| formula | space group | system | theory | remark | result |
|---|---|---|---|---|---|
| Pt₃SeS₅ | P3m1 | (0001) biaxial strain, ε∥ = +3%, ε⊥ = 0 | LDA | - | electronic DOS in a window of about ±0.2 eV centered on the Fermi energy 0.084 states/eV per atom |
| IrBi₃ | Im3̄ | - | PET-OMat-S (machine-learned potential) | - | speed of sound (longitudinal, polycrystalline) 3.307 km s⁻¹; transverse wave speed cT in a polycrystalline solid 1.801 km s⁻¹; Debye temperature from elastic constants 193.3 K |
| ZrHg₃ | Pm3̄m | - | r2SCAN+rVV10 | - | electronic DOS in a window of about ±0.2 eV centered on the Fermi energy 0.826 states/eV per atom; avg. Fermi velocity vF 3.986 10⁵ m/s |
| MgLaScO₄ | I4mm | - | CHGNet 0.3.0 (machine-learned potential) | - | cell volume per atom 12.6 Å³ per atom |
| TiNbO₄ | Pmn2₁ | - | PBEsol | - | formation enthalpy -2.91 eV per atom |
| Ba2ZrNbO6 | Fm-3m | - | r2SCAN | without LO-TO splitting | maximum zone-center phonon frequency (no LO-TO splitting) 746 cm^-1 |
| TiSiO₄ | Cmmm | - | PBEsol+U | - | hole effective mass (harmonic mean over directions) 1.599 m_e |
| TaSiGe₂ | P4̄m2 | - | LDA | - | cell volume per atom 22.6 Å³ per atom |